Compound & Space group & Case & Theory & Remark & Mean electron mass [electron masses] & experiment \\
\hline
Zn3Se2Te & I-4m2 & +1% uniaxial strain along [100] & r²SCAN & - & 0.12 & - \\
Cs₃H₂F & Cmmm, no. 65 & - & GGA-PBEsol & - & 0.48 & - \\
Zr₃Pt₄Sb₂As₂ & I4̄2m, no. 121 & - & r²SCAN & - & 0.29 & - \\
Pb₂CdSnTe₄ & R3m, no. 160 & - & r²SCAN & - & 0.17 & - \\
Ga₂Al₈P₄Sb₅As & C2, no. 5 & -1% isotropic strain within the (001) plane & r²SCAN & - & 0.26 & - \\
C2H9N4S4P & Cc & - & HSE06+D3(BJ) & - & 2.61 & - \\
C₂N₂S & Pbca, no. 61 & (100) in-plane biaxial strain of +3%, no out-of-plane cell relaxation & HSE06+D3(BJ) & - & 1.70 & - \\
SrTa₂P₂O₁₁ & Cm, no. 8 & - & r²SCAN & - & 1.04 & - \\
HfTiFe₃P₂ & R3m, no. 160 & - & GGA-PBEsol & doubtful & 2.22 & - \\
Pb₃MgS₄ & Pmn2₁, no. 31 & - & r²SCAN & - & 0.35 & - \\
K2PbSnO4 & P-6m2 & - & GGA-PBEsol & - & 0.62 & - \\
fcc Ar & - & under 4.5 GPa & DFT-LDA & - & 0.47 & Ar (solid, Fm-3m) at ambient pressure: electron mass 0.5 m_e (from Wannier series of Xe impurity, impurity exciton spectra) \\
Li₂CaPH & Cmcm, no. 63 & - & r2SCAN+rVV10 & - & 1.03 & - \\
BaZrN2 & P4/nmm & +1.5% uniaxial strain along [001] & HSE & - & 0.33 & - \\
Ag2CuPO4 & P1 & +1.6% uniaxial strain along [001], other dimensions held & BEEF-vdW & - & 0.89 & - \\
SrZrTeO6 & P312 & at 9 GPa & GGA-PBEsol & - & 0.54 & - \\
LaLiCdAs₂ & P3m1, no. 156 & -0.75% isotropic strain within the (0001) plane & mTASK & - & 0.57 & - \\
SrGeTe2 & P4/mmm & on the lattice of CaGeTe2 & r²SCAN & - & 0.09 & - \\
CaK2Se2 & P-3m1 & -0.8% biaxial strain in the (10-10) plane & DFT-LDA & - & 0.24 & - \\
Fr₃KBr₄ & Cmmm, no. 65 & [010] axis strained uniaxially by +3% & GGA-PBEsol & - & 0.34 & - \\
H6SeSBr2 & R3m & +0.5% biaxial strain in the (0001) plane & DFT-LDA & - & 0.31 & - \\
CO₂-III & Cmce, no. 64 & under 4 GPa & TASK & - & 1.41 & - \\
Ac₂O₃ & P3̄m1, no. 164 & -1% isotropic strain within the (0001) plane & r²SCAN & - & 0.33 & - \\
K₂TeCl₄Br₂ & I4/mmm, no. 139 & - & optB88-vdW & - & 0.46 & - \\